Calculated properties

- hexagonal Hf3IrHg2Al3 in No. 189, pressure: 12 GPa: DFT-r2SCAN cell parameter a 6.616 Å, lattice parameter c 4.062 Å, ρ 13.05 g/cm^3, mean nearest-neighbor separation 2.608 Å, average Hg-site bond length (9 nearest neighbors) 2.768 Å
- TaNbAs2 in Imm2: DFT-PBEsol (remark: without LO-TO splitting) highest phonon wavenumber at q = 0 (without LO–TO splitting) 276 cm⁻¹
- rhombohedral RbBrCl2 in No. 166, under biaxial strain of -1% in the (0001) plane: DFT (LDA) conduction-band effective mass 0.91 mₑ
- tetragonal Ti8CoPd3 in No. 123, under biaxial strain of +3% in the (110) plane: PBEsol+DMFT calculated energy band gap 0.00 eV